Compound; Theory; Remark; log k upper limit (base 10, k in s⁻¹) at 300 °C and 100 Pa N2
gas-phase reaction AlCl2F → AlClF + Cl; a collision-limit estimate on PBE0-D3(BJ) with Lindemann falloff; not checked against measurements; -29.0